1. cubic TiS2 (space group Fd-3m), Ni substituting for Ti, 1 in 16: PBEsol calculated HOMO-LUMO energy gap ΔE_HL 0.000 eV
2. PbSnSe2 (space group P4/nmm), Cl substituting for Se (next to 1 Pb and 5 Sn), 6.25% Cl: HSE06 calculated HOMO-LUMO energy gap ΔE_HL 0.000 eV
3. CdAl₄P₄Se (space group R3m, No. 160), neutral Al-on-P antisite (site 1 of 4), 40-atom simulation cell: r²SCAN+D3(BJ)-ATM calculated HOMO-LUMO energy gap ΔE_HL 0.000 eV
4. Sn₄Ge₂S₃Te₃ (space group Pm, No. 6), substitutional As on the Te site (next to 6 Sn), substitution level 1/6: N12 calculated HOMO-LUMO energy gap ΔE_HL 0.000 eV
5. Ag₂Sn₃Se₈ (space group C2/m, No. 12): LDA calculated HOMO-LUMO energy gap ΔE_HL 0.000 eV
6. YAsTe (space group Pnma, No. 62), substitutional Sb on the Te site, substitution level 1/8: HSE06 calculated HOMO-LUMO energy gap ΔE_HL 0.000 eV
7. Hf₃Sn₂S₂Se₈ (space group P-3m1, No. 164), substitutional Pb on the Sn site, substitution level 1/6: HSE06+D3(BJ) calculated HOMO-LUMO energy gap ΔE_HL 0.542 eV
8. Ga7As2Sb5 (space group Cm): r²SCAN calculated HOMO-LUMO energy gap ΔE_HL 0.000 eV
9. AgAuGa₂Se₄ (space group I-4, No. 82), substitutional Sn on the Ga site (site 1 of 2), substitution level 1/10: vdW-DF-cx calculated HOMO-LUMO energy gap ΔE_HL 0.000 eV
10. zinc-blende indium monoarsenide: revTPSS calculated HOMO-LUMO energy gap ΔE_HL 0.000 eV
11. cubic perovskite thallium manganese trichloride (space group Pm-3m, No. 221), substitutional Fe on the Mn site, substitution level 1/6: HSE06 calculated HOMO-LUMO energy gap ΔE_HL 3.849 eV, M_tot per cell 1 Bohr magnetons, maximum local spin moment 4.552 Bohr magnetons
12. β-diarsenic tritelluride (space group R-3m, No. 166), substitutional Rh on the Te site (6-fold site), substitution level 1/21: r²SCAN calculated HOMO-LUMO energy gap ΔE_HL 0.000 eV
13. B3 beryllium telluride, substitutional Fe on the Be site, substitution level 1/16: HSE06 calculated HOMO-LUMO energy gap ΔE_HL 1.205 eV, M_tot per cell 4 Bohr magnetons, maximum local spin moment 3.496 Bohr magnetons
14. RbTe (space group Pbam, No. 55), substitutional Ba on the Rb site, substitution level 1/16: HSE06 (remark: doubtful: a missing or small moment may come from starting with too little spin, or none) calculated HOMO-LUMO energy gap ΔE_HL 0.000 eV
15. YSc₄Ir₅ (space group P4/mmm, No. 123), neutral Sc-on-Y antisite, 40-atom simulation cell: r²SCAN calculated HOMO-LUMO energy gap ΔE_HL 0.000 eV
16. AgCuHgGeTe₄ (space group I-4, No. 82), substitutional Na on the Hg site, substitution level 1/5: PBEsol+D3(BJ) calculated HOMO-LUMO energy gap ΔE_HL 0.000 eV
17. In₆P₅As (space group Pmm2, No. 25), substitutional Ru on the In site (site 4 of 4), substitution level 1/12: r²SCAN (remark: doubtful: the moment doesn't fit the electron count, so bands are partly filled on this k-mesh) calculated HOMO-LUMO energy gap ΔE_HL 0.000 eV
18. WMo₂Cr (space group F-43m, No. 216), substitutional Sb on the Cr site, substitution level 1/8: PBEsol calculated HOMO-LUMO energy gap ΔE_HL 0.000 eV
19. Ca2MnSbO6 (space group C2/m), neutral Ca-on-Sb antisite, 40-atom cell: HSE06 (remark: not the ground state) calculated HOMO-LUMO energy gap ΔE_HL 0.000 eV, M_tot per cell 13 Bohr magnetons, maximum local spin moment 3.079 Bohr magnetons
20. In3PSb2 (space group P3m1), neutral P-on-In antisite (site 4 of 6), 36-atom cell: LDA calculated HOMO-LUMO energy gap ΔE_HL 0.000 eV
21. lanthanum orthotantalate (space group Cmc2₁, No. 36), substitutional C on the O site (site 1 of 4), with 12.5% carbon: r²SCAN calculated HOMO-LUMO energy gap ΔE_HL 0.727 eV
22. AZTS (space group I-42m, No. 121), substitutional Pd on the Sn site, substitution level 1/4: B3PW91 calculated HOMO-LUMO energy gap ΔE_HL 0.000 eV
23. 2H graphite (carbon), substitutional Cl atom (site 2 of 2), with 2.78% chlorine: LC-ωPBE calculated HOMO-LUMO energy gap ΔE_HL 0.000 eV
24. ordered Mg₀.₂₅Hg₀.₇₅Te (space group R3m, No. 160): PBEsol+D3(BJ) calculated HOMO-LUMO energy gap ΔE_HL 0.154 eV
25. CrRuFeGe (space group R3m, No. 160), substitutional Si on the Ge site, substitution level 1/8: r²SCAN (remark: doubtful) calculated HOMO-LUMO energy gap ΔE_HL 0.000 eV
26. stannite-type Cu₂HgSnTe₄, substitutional Mo on the Hg site, substitution level 1/4: HSE06 calculated HOMO-LUMO energy gap ΔE_HL 0.000 eV, maximum local spin moment 1.687 Bohr magnetons
27. Rb2TeBr4I2 (space group I4/m), neutral I vacancy, 36-atom cell: LDA calculated HOMO-LUMO energy gap ΔE_HL 0.390 eV
28. M-yttrium orthotantalate (space group C2/c, No. 15), substitutional Cu on the Ta site, with 12.5% copper: PBEsol (remark: doubtful: the cell's symmetry or starting geometry may have kept it from a lower structure) calculated HOMO-LUMO energy gap ΔE_HL 0.064 eV
29. wolframite indium orthoniobate, substitutional Ir on the Nb site, substitution level 1/4: r²SCAN calculated HOMO-LUMO energy gap ΔE_HL 0.265 eV
30. KClF₆ (space group R-3, No. 148), substitutional Se on the Cl site, substitution level 1/4: LDA calculated HOMO-LUMO energy gap ΔE_HL 0.366 eV
31. W₂Mo₂S₅Te₃ (space group P3m1, No. 156), neutral O interstitial defect, 48-atom simulation cell: HSE06 (remark: doubtful: the cells may differ in a second way, such as a distortion that only some of them made, so their differences needn't come from the stated change) calculated HOMO-LUMO energy gap ΔE_HL 0.044 eV
32. Ga₃AlAs₂Sb₂ (space group P1, No. 1): PBEsol calculated HOMO-LUMO energy gap ΔE_HL 0.000 eV